Simulation summary

compound & system & method & remark & O 1s core-level shift with respect to the mean binding energy in a-ZrO$_2$ 3–5.5 Å from the metal [eV] \\
\hline
TiN(001)/a-ZrO$_2$/TiN(001) MIM structure with 5.2 added oxygen atoms per nm² & O atom (bonded to 2 Zr at 1.91 to 2.00 Å with an angle of 160°; 4.3 Å into the amorphous ZrO2 from the electrode's outer plane) in a stack & r2SCAN ΔSCF & atoms' shifts narrowly missed their lab check; one small model of the interface; the shift's zero is unsure by a few tenths of an eV & -0.51 \\